crystal, case, theory, remark, change in adsorption energy relative to the clean surface (positive = weaker binding) [eV]
MoCl5 adsorbed on Mo(110) precovered with 10.7 O per nm², 1.12 nm² cell, rev-vdW-DF2, "this method missed its lab check on clean surfaces; the layer rearranges into a higher form than its reference, and a lower one may exist; it may split as it lands; an adsorbed state may be short-lived; the layer has a lower arrangement that the search missed", 3.61
COOH on (111)-oriented iridium with a preadsorbed MeCp density of 1.9 × 10¹⁴ cm⁻², 1.61 nm² of surface per periodic cell, rev-vdW-DF2, this method missed its lab check on clean surfaces; the clean surface's cell may differ in width, -0.04
H2 adsorbed on Rh(111) with an O precoverage of 11.9 nm⁻², 1.01 nm² of surface per periodic cell, optB88-vdW//rev-vdW-DF2, the same calculation in rev-vdW-DF2 missed its lab check on clean surfaces; it may split as it lands, 0.32
atomic H adsorbed on Ni/Si-terminated NiSi(111) precovered with 1.3 (Cp) per nm², 1.54 nm² of surface per periodic cell, r2SCAN+rVV10//rev-vdW-DF2, the same calculation in rev-vdW-DF2 missed its lab check on clean surfaces; the clean surface's cell may differ in width, -0.01